compound	case	theory	remark	result
a-Ga-Zn-O (cation ratio Ga:Zn = 1:2)	Zn atom (neighbours O at 1.97, 2.02 and 2.03 Å; H at 1.62 Å; nearest metal Zn at 2.72 Å; 1.62 Å from the defect) at an O vacancy with one H 2.8 Å away (charge -1; as H on metal; the missing O was bonded to 3 Ga; the metals nearest to the vacant site are Ga at 1.5 Å, Ga at 1.6 Å, Ga at 2.5 Å, Zn at 3.3 Å and Zn at 3.7 Å)	HSE06 ΔSCF on r2SCAN geometries	not checked against measurements; a learned potential made the glass; metals trap two of the electrons, and in HSE06 such forms are almost never as stable as charge +1; without the cell's charged background, about 0.2 eV higher per unit of positive charge	Zn 2p BE shift vs. mean Zn BE of the defect-free film -0.31 eV
a-In-Zn-O (cation ratio In:Zn = 1:2)	Zn atom (neighbours O at 1.94, 1.97 and 1.98 Å; H at 1.66 Å; nearest metal Zn at 2.86 Å; 1.66 Å from the defect) at an O vacancy holding one H (charge -1; as H on metal; the missing O was bonded to 2 In and 2 Zn; nearest metals Zn at 1.9 Å, In at 2.1 Å, Zn at 2.4 Å, In at 2.5 Å and Zn at 2.9 Å)	HSE06 ΔSCF on r2SCAN geometries	not checked against measurements; a learned potential made the glass; it may ionize in a larger cell; metals trap two of the electrons, and in HSE06 such forms are almost never as stable as charge +1; includes a lasting rearrangement of the glass; without the cell's charged background, about 0.2 eV higher per unit of positive charge	Zn 2p BE shift vs. mean Zn BE of the defect-free film 0.26 eV
a-Ga-Zn-O (cation ratio Ga:Zn = 1:1)	nearest metal to an H on metal at an O vacancy holding two H (charge 0)	r2SCAN ΔSCF	not checked against measurements; a learned potential made the glass; some sites include a lasting rearrangement of the glass	mean shift in Zn 2p core-electron binding energy (ΔCEBE) across 7 sites where the atom is zinc, measured from that element's average in the defect-free film 0.07 eV; minimum Zn 2p core-level shift (CLS) across 7 Zn sites, referenced to the mean Zn binding energy in the defect-free film -0.13 eV; highest zinc 2p binding-energy shift among the 7 sites occupied by zinc, with that element's mean in the defect-free film taken as zero 0.49 eV; intersite spread in the chemical shift of the Zn 2p photoelectron binding energy (1σ, restricted to the 7 sites where that atom is Zn) 0.21 eV